DFT results

YAG (yttrium aluminium garnet), Ta atom occupying an Y lattice site (Ta_Y)
functional: r2SCAN with HSE06 band edges
emission width at 300 K (hole capture at charge +1): 0.66 eV

zinc hexathiohypodiphosphate [C2/m], Cl atom occupying a S lattice site (Cl_S), on the 8j site with fractional coordinates 0.25, 0.33, 0.25
functional: r2SCAN+rVV10 with HSE06 band edges
emission width at 300 K (electron capture at charge 0): 0.55 eV

pyrochlore yttrium digermanate, Al atom occupying a Ge lattice site (Al_Ge)
functional: r2SCAN with HSE06 band edges
remark: further charges may be stable
emission width at 300 K (electron capture at charge 0): 0.68 eV

In2TeSe2 [I4_1md], N atom occupying a Te lattice site (N_Te)
functional: r2SCAN+rVV10 with HSE06 band edges
emission width at 300 K (hole capture at charge -1): 0.34 eV

CuBSeS [Cc], Si atom occupying a B lattice site (Si_B)
functional: r2SCAN with HSE06 band edges
emission width at 300 K (hole capture at charge -1): 0.35 eV

Au2ZnF8 [P2_1/c], In atom occupying a Zn lattice site (In_Zn)
functional: r2SCAN with HSE06 band edges
emission width at 300 K (hole capture at charge 0): 0.64 eV

InYF6 [Fm-3m], F vacancy defect (Vac_F)
functional: r2SCAN with HSE06 band edges
emission width at 300 K (hole capture at charge 0): 0.89 eV

Pr4Na5Si4O16F [I-4], Si vacancy defect (Vac_Si)
functional: r2SCAN with HSE06 band edges
emission width at 300 K (hole capture at charge -4): 0.62 eV

BaZnBO3F [P-6], O antisite on the F site (O_F)
functional: r2SCAN with HSE06 band edges
emission width at 300 K (electron capture at charge 0): 0.67 eV

Zn2GeSiP4 [I-4], Zn vacancy, site 2c at 0 0.5 0.25
functional: r2SCAN with HSE06 band edges
remark: further charges may be stable
emission width at 300 K (electron capture at charge +2): 0.26 eV

V3LaO9 [P2_1/m], La antisite on the vanadium site (La_V), 2e Wyckoff site, (x, y, z) = (0.74, 0.25, 0.35)
functional: r2SCAN with HSE06 band edges
emission width at 300 K (electron capture at charge -1): 0.63 eV

Hf3O3N2 [Cm], Cl atom occupying an O lattice site (Cl_O), Wyckoff position 2a (0.91, 0, 0.82)
functional: r2SCAN with HSE06 band edges
emission width at 300 K (hole capture at charge 0): 0.60 eV

BT4 [Pmmn], Al atom occupying a Ti lattice site (Al_Ti), 4e Wyckoff site, (x, y, z) = (0.25, 0.54, 0.69)
functional: r2SCAN with HSE06 band edges
remark: further charges may be stable
emission width at 300 K (electron capture at charge 0): 0.75 eV

zirconium(IV) fluoride [P2_1/c], Al atom occupying a Zr lattice site (Al_Zr)
functional: r2SCAN with HSE06 band edges
remark: further charges may be stable
emission width at 300 K (electron capture at charge 0): 1.05 eV

ZrSi2O6 [C2/c], P atom occupying a Si lattice site (P_Si)
functional: r2SCAN with HSE06 band edges
remark: further charges may be stable
emission width at 300 K (hole capture at charge 0): 0.75 eV

ordered Mg0.75Hg0.25S [Pmn2_1], S antisite on the Hg site (S_Hg)
functional: r2SCAN with HSE06 band edges
emission width at 300 K (hole capture at charge -1): 0.55 eV